DFT results

We ran HSE06+SOC on holes in BaLa2ZnS5 (I4/mcm) and found that its (S²σ/τ)_max at room temperature is 8.9 ×10¹⁰ W/(m K² s), its (S²σ/τ)_max at T = 600 K is 22 ×10¹⁰ W/(m K² s) and its (S²σ/τ)_max at T = 900 K is 32 ×10¹⁰ W/(m K² s).
We ran r2SCAN+SOC on electrons in (NH4)2NaGaF6 (Fm-3m) and found that its (S²σ/τ)_max at room temperature is 3.1 ×10¹⁰ W/(m K² s), its (S²σ/τ)_max at T = 600 K is 8.6 ×10¹⁰ W/(m K² s) and its (S²σ/τ)_max at T = 900 K is 16 ×10¹⁰ W/(m K² s).
When holes in BiSF (Pnma) is calculated with r2SCAN+SOC, the (S²σ/τ)_max at room temperature is 34 ×10¹⁰ W/(m K² s), the (S²σ/τ)_max at T = 600 K is 57 ×10¹⁰ W/(m K² s) and the (S²σ/τ)_max at T = 900 K is 67 ×10¹⁰ W/(m K² s).
When mobile electrons in monoclinic TbO(OH) is calculated with HSE06, the maximum PF/τ at 600 K with a Seebeck coefficient of at least 100 μV/K in magnitude is 7.7 ×10¹⁰ W/(m K² s) and the maximum PF/τ at 900 K with a Seebeck coefficient of at least 100 μV/K in magnitude is 14 ×10¹⁰ W/(m K² s).
When electrons in Hf2N2S (P-3m1) is calculated with HSE06+SOC, the (S²σ/τ)_max at room temperature is 5.9 ×10¹⁰ W/(m K² s), the (S²σ/τ)_max at T = 600 K is 16 ×10¹⁰ W/(m K² s) and the (S²σ/τ)_max at T = 900 K is 30 ×10¹⁰ W/(m K² s).
We ran HSE06+SOC on mobile electrons in Cu2ZrTeSeS (C2/m) and found that its (S²σ/τ)_max at room temperature is 5.2 ×10¹⁰ W/(m K² s), its (S²σ/τ)_max at T = 600 K is 13 ×10¹⁰ W/(m K² s) and its (S²σ/τ)_max at T = 900 K is 18 ×10¹⁰ W/(m K² s).
When mobile electrons in BaYAgS3 (Cmcm) is calculated with r2SCAN+SOC, the (S²σ/τ)_max at room temperature is 4.1 ×10¹⁰ W/(m K² s), the (S²σ/τ)_max at T = 600 K is 12 ×10¹⁰ W/(m K² s) and the (S²σ/τ)_max at T = 900 K is 21 ×10¹⁰ W/(m K² s).
We ran HSE06+SOC on holes in Ca2Pt3O8 (R-3m) and found that its (S²σ/τ)_max at room temperature is 6.1 ×10¹⁰ W/(m K² s), its (S²σ/τ)_max at T = 600 K is 10 ×10¹⁰ W/(m K² s) and its (S²σ/τ)_max at T = 900 K is 11 ×10¹⁰ W/(m K² s).
We ran r2SCAN+SOC on mobile electrons in K4CdBr6 (R-3c) and found that its (S²σ/τ)_max at room temperature is 2.7 ×10¹⁰ W/(m K² s), its (S²σ/τ)_max at T = 600 K is 6.9 ×10¹⁰ W/(m K² s) and its (S²σ/τ)_max at T = 900 K is 11 ×10¹⁰ W/(m K² s).
We ran r2SCAN+SOC on electrons in CaGeN2 (I-42d) and found that its (S²σ/τ)_max at room temperature is 2.3 ×10¹⁰ W/(m K² s), its (S²σ/τ)_max at T = 600 K is 6.4 ×10¹⁰ W/(m K² s) and its (S²σ/τ)_max at T = 900 K is 11 ×10¹⁰ W/(m K² s).
We ran r2SCAN+SOC on holes in Ba(N3)2 (P21/m) (remark: The holes are so heavy that they may hop rather than move in bands, which the calculation assumes) and found that its (S²σ/τ)_max at room temperature is 6.1 ×10¹⁰ W/(m K² s), its (S²σ/τ)_max at T = 600 K is 11 ×10¹⁰ W/(m K² s) and its (S²σ/τ)_max at T = 900 K is 13 ×10¹⁰ W/(m K² s).
We ran r2SCAN+SOC on mobile electrons in double perovskite La2MgSnO6 and found that its (S²σ/τ)_max at room temperature is 3.2 ×10¹⁰ W/(m K² s), its (S²σ/τ)_max at T = 600 K is 7.9 ×10¹⁰ W/(m K² s) and its (S²σ/τ)_max at T = 900 K is 11 ×10¹⁰ W/(m K² s).
We ran HSE06+SOC on holes in RuSi2 (Cmce) and found that its (S²σ/τ)_max at room temperature is 13 ×10¹⁰ W/(m K² s), its (S²σ/τ)_max at T = 600 K is 28 ×10¹⁰ W/(m K² s) and its (S²σ/τ)_max at T = 900 K is 40 ×10¹⁰ W/(m K² s).
We ran r2SCAN+SOC on holes in CaTiTeO6 (P-31c) (remark: The holes are so heavy that they may hop rather than move in bands, which the calculation assumes) and found that its (S²σ/τ)_max at room temperature is 17 ×10¹⁰ W/(m K² s), its (S²σ/τ)_max at T = 600 K is 18 ×10¹⁰ W/(m K² s) and its (S²σ/τ)_max at T = 900 K is 17 ×10¹⁰ W/(m K² s).
We ran r2SCAN+SOC on mobile electrons in Cd2Sn2Sb3As (C2) (remark: The undoped crystal's own electrons and holes change the coefficient by 10 μV/K or more up to 10¹⁸ per cm³ at 300 K, up to 10¹⁸ at 600 K and up to 10¹⁹ at 900 K, and the second set's often at heavier doping and lower temperature too. Those values hang on the gap, and on giving electrons and holes the same relaxation time. r2SCAN usually makes a gap too narrow. HSE06 gives these bands a gap of 0.04 eV) and found that its (S²σ/τ)_max at room temperature is 6.4 ×10¹⁰ W/(m K² s), its (S²σ/τ)_max at T = 600 K is 25 ×10¹⁰ W/(m K² s) and its (S²σ/τ)_max at T = 900 K is 49 ×10¹⁰ W/(m K² s).
When holes in Mg3Al2N4 (C2/c) is calculated with r2SCAN+SOC, the (S²σ/τ)_max at room temperature is 15 ×10¹⁰ W/(m K² s), the (S²σ/τ)_max at T = 600 K is 29 ×10¹⁰ W/(m K² s) and the (S²σ/τ)_max at T = 900 K is 39 ×10¹⁰ W/(m K² s).
When mobile electrons in Mg2ZnTe3 (Cc) is calculated with HSE06+SOC, the (S²σ/τ)_max at room temperature is 7.9 ×10¹⁰ W/(m K² s), the (S²σ/τ)_max at T = 600 K is 30 ×10¹⁰ W/(m K² s) and the (S²σ/τ)_max at T = 900 K is 55 ×10¹⁰ W/(m K² s).
When mobile electrons in Al3BN4 (Cm) is calculated with r2SCAN+SOC, the (S²σ/τ)_max at room temperature is 7.3 ×10¹⁰ W/(m K² s), the (S²σ/τ)_max at T = 600 K is 25 ×10¹⁰ W/(m K² s) and the (S²σ/τ)_max at T = 900 K is 48 ×10¹⁰ W/(m K² s).
When holes in Sb2SeS2 (Pnma) is calculated with r2SCAN+SOC (remark: The undoped crystal's own electrons and holes change the coefficient by 10 μV/K or more up to 10¹⁸ per cm³ at 600 K and up to 10¹⁹ at 900 K, and the second set's often at heavier doping and lower temperature too. Those values, of which some even have their sign reversed, hang on the gap, and on giving electrons and holes the same relaxation time. r2SCAN usually makes a gap too narrow. HSE06 gives these bands a gap of 0.73 eV), the maximum PF/τ at room temperature with a Seebeck coefficient of at least 100 μV/K in magnitude is 6.0 ×10¹⁰ W/(m K² s) and the maximum PF/τ at 600 K with a Seebeck coefficient of at least 100 μV/K in magnitude is 29 ×10¹⁰ W/(m K² s).
When mobile electrons in Mo2Te3Se (P3m1) is calculated with HSE06+SOC, the (S²σ/τ)_max at room temperature is 15 ×10¹⁰ W/(m K² s), the (S²σ/τ)_max at T = 600 K is 37 ×10¹⁰ W/(m K² s) and the (S²σ/τ)_max at T = 900 K is 51 ×10¹⁰ W/(m K² s).
When electrons in Cu6TaVS8 (P-4m2) is calculated with HSE06+SOC, the (S²σ/τ)_max at room temperature is 5.6 ×10¹⁰ W/(m K² s), the (S²σ/τ)_max at T = 600 K is 12 ×10¹⁰ W/(m K² s) and the (S²σ/τ)_max at T = 900 K is 14 ×10¹⁰ W/(m K² s).
We ran HSE06+SOC on mobile electrons in AgInSnS4 (Imma) and found that its (S²σ/τ)_max at room temperature is 2.4 ×10¹⁰ W/(m K² s), its (S²σ/τ)_max at T = 600 K is 9.1 ×10¹⁰ W/(m K² s) and its (S²σ/τ)_max at T = 900 K is 18 ×10¹⁰ W/(m K² s).
When holes in Ti3Pt4Sb4 (I-42m) is calculated with HSE06+SOC, the (S²σ/τ)_max at room temperature is 19 ×10¹⁰ W/(m K² s), the (S²σ/τ)_max at T = 600 K is 42 ×10¹⁰ W/(m K² s) and the (S²σ/τ)_max at T = 900 K is 53 ×10¹⁰ W/(m K² s).
When holes in MgCd2ZnSe4 (I-4) is calculated with HSE06+SOC, the maximum PF/τ at 600 K with a Seebeck coefficient of at least 100 μV/K in magnitude is 25 ×10¹⁰ W/(m K² s).
We ran HSE06+SOC on electrons in Cu2GeS3 (Imm2) and found that its (S²σ/τ)_max at room temperature is 9.4 ×10¹⁰ W/(m K² s), its (S²σ/τ)_max at T = 600 K is 29 ×10¹⁰ W/(m K² s) and its (S²σ/τ)_max at T = 900 K is 48 ×10¹⁰ W/(m K² s).
We ran HSE06+SOC on mobile electrons in SiTe (Cmc2_1) and found that its maximum PF/τ at 600 K with a Seebeck coefficient of at least 100 μV/K in magnitude is 16 ×10¹⁰ W/(m K² s) and its maximum PF/τ at 900 K with a Seebeck coefficient of at least 100 μV/K in magnitude is 28 ×10¹⁰ W/(m K² s).
We ran HSE06+SOC on mobile electrons in AgHgPS4 (Pc) and found that its (S²σ/τ)_max at room temperature is 3.7 ×10¹⁰ W/(m K² s), its (S²σ/τ)_max at T = 600 K is 7.8 ×10¹⁰ W/(m K² s) and its (S²σ/τ)_max at T = 900 K is 11 ×10¹⁰ W/(m K² s).
When mobile electrons in CuHg2InS4 (Pmn2_1) is calculated with r2SCAN+SOC (remark: The undoped crystal's own electrons and holes change the coefficient by 10 μV/K or more up to 10¹⁸ per cm³ at 300 K, up to 10¹⁹ at 600 K and up to 10¹⁹ at 900 K, and the second set's often at heavier doping and lower temperature too. Those values hang on the gap, and on giving electrons and holes the same relaxation time. r2SCAN usually makes a gap too narrow. HSE06 gives these bands a gap of 0.73 eV), the (S²σ/τ)_max at room temperature is 0.63 ×10¹⁰ W/(m K² s), the (S²σ/τ)_max at T = 600 K is 2.3 ×10¹⁰ W/(m K² s) and the (S²σ/τ)_max at T = 900 K is 4.8 ×10¹⁰ W/(m K² s).
We ran HSE06+SOC on mobile electrons in Cd(BH4)2 (P4_2nm) and found that its maximum PF/τ at room temperature with a Seebeck coefficient of at least 100 μV/K in magnitude is 2.7 ×10¹⁰ W/(m K² s) and its maximum PF/τ at 600 K with a Seebeck coefficient of at least 100 μV/K in magnitude is 11 ×10¹⁰ W/(m K² s).
We ran r2SCAN+SOC on electrons in Hg3BeSe4 (I-42m) (remark: The undoped crystal's own electrons and holes change the coefficient by 10 μV/K or more up to 10¹⁸ per cm³ at 600 K and up to 10¹⁸ at 900 K, and the second set's often at heavier doping and lower temperature too. Those values hang on the gap, and on giving electrons and holes the same relaxation time. r2SCAN usually makes a gap too narrow. HSE06 gives these bands a gap of 0.71 eV) and found that its (S²σ/τ)_max at room temperature is 0.73 ×10¹⁰ W/(m K² s), its (S²σ/τ)_max at T = 600 K is 2.2 ×10¹⁰ W/(m K² s) and its (S²σ/τ)_max at T = 900 K is 4.2 ×10¹⁰ W/(m K² s).
We ran HSE06+SOC on mobile electrons in AgPtAsS2 (Cmc2_1) and found that its (S²σ/τ)_max at room temperature is 12 ×10¹⁰ W/(m K² s), its (S²σ/τ)_max at T = 600 K is 37 ×10¹⁰ W/(m K² s) and its (S²σ/τ)_max at T = 900 K is 62 ×10¹⁰ W/(m K² s).
When mobile electrons in CaInNbO5 (C2/c) is calculated with HSE06+SOC, the maximum PF/τ at room temperature with a Seebeck coefficient of at least 100 μV/K in magnitude is 3.0 ×10¹⁰ W/(m K² s).